Computed values

When monoclinic Al4Ti3W9 (space group C2) is calculated with GGA-PBEsol, the density of states N(E) averaged over approximately EF ± 0.4 eV is 0.722 states/eV per atom.
When FeS (space group P4/nmm) is calculated with rev-vdW-DF2, the density of states N(E) averaged over approximately EF ± 0.2 eV is 0.527 states/eV per atom and the Fermi velocity averaged over the Fermi surface is 3.122 10⁵ m/s.
We ran PET-MAD-S 1.6 (machine-learned potential) on tetragonal ordered Si0.5Ge0.25Sn0.25 (space group P-4m2) (+1% biaxial strain in the (110) plane, other dimensions held) and found that its energy difference ΔE with respect to the unstrained lattice is 2.325 meV/atom and its direction-averaged in-plane stress σip (positive for tension) is 1.481 GPa.
We ran PET-OMat-S (machine-learned potential) on IrPtSi2 (space group Pmn21) (-2.25% uniaxial strain along [010], other dimensions held) and found that its energy difference ΔE with respect to the unstrained lattice is 10.87 meV/atom and its stress along the uniaxial loading direction (positive for tension) is -10.58 GPa.